When the (100) facet of Sm₃Au₃Sb₄ (samarium gold antimonide) (I4̄3d) is calculated with r²SCAN+rVV10, the specific surface energy is 1.29 J/m2.

We ran DFT-r2SCAN on the (201) facet of Hf₂Nb₂C₃ (hafnium niobium carbide) (C2/m) and found that its specific surface energy is 2.47 J/m2.

When the (110) surface of Cd4MnTe5 (I-4) is calculated with r²SCAN+rVV10, the specific surface energy is 0.44 J/m2.

When the (111) facet of Sr-Cu-Ga compound SrCuGa (P2₁3) is calculated with r²SCAN+rVV10, the specific surface energy is 1.09 J/m2.

When the (001) facet of Gd-Zn compound Gd₂Zn (I4/mmm) is calculated with DFT-r2SCAN, the specific surface energy is 0.94 J/m2.

We ran DFT-r2SCAN on the (11-1) surface of Bi12CoIn3O28 (C2) (no spin) (remark: may be polar) and found that its specific surface energy is 0.67 J/m2.

When the (011̄5) facet of La-Mg-Ni compound La₂MgNi₉ (R3m) is calculated with DFT-r2SCAN, the specific surface energy is 1.57 J/m2.

We ran DFT-r2SCAN on the (100) surface of CdHfO3 (Pnma) and found that its specific surface energy is 1.33 J/m2.